DFT results

* trigonal SnV2O6 (space group P-31m), ferromagnetically ordered: DFT-PBEsol V/N 10.4 A^3/atom
* orthorhombic Cu4Zr6ScY (space group Pmm2): DFT-PBEsol (remark: doubtful: it relaxed to a cell whose proportions differ from the given one's by over 8%) V/N 19.2 A^3/atom
* orthorhombic In3Ni5 (space group Cmmm), +1.6% (010) biaxial strain: SevenNet-l3i5 (machine-learned potential) V/N 14.6 A^3/atom
* Rh8Cu (space group I4/mmm), at 4 GPa: PET-MAD-S 1.6 (machine-learned potential) V/N 13.3 A^3/atom